Computed values

| crystal | symmetry | system | theory | mean density of states in a window of roughly ±0.4 eV centred on E_F [states/eV per atom] |
|---|---|---|---|---|
| Mo5B2P | I4/mcm | Ta_Mo defect (site 3 of 3), 10% Ta | DFT-PBEsol | 0.617 |
| MgIrP | P21/c | Pt_Ir defect, 1 in 8 | mBEEF | 0.214 |